crystal & space group & case & theory & mean atomic volume [Å³/atom] \\
\hline
monoclinic Y2LaF3At6 & Cm & - & BEEF-vdW & 34 \\
tetragonal Al4CN2O & I-42m & pressurized to 12 GPa & optB88-vdW & 11 \\
SnGe3 & Cmcm & - & BEEF-vdW & 28 \\
Sn4AsI5 & C2/m & - & PET-OMat-S (machine-learned potential) & 39 \\
tetragonal AgCoHf4 & P4/mmm & - & rMS-RPBEl & 19 \\
hexagonal SnPdLa & P-6m2 & - & HSE06 hybrid DFT & 25 \\
Y2HfO3 & I4/mmm & - & rev-vdW-DF2 & 13 \\
epsilon-indium(II) selenide & - & - & DFT-LDA & 28 \\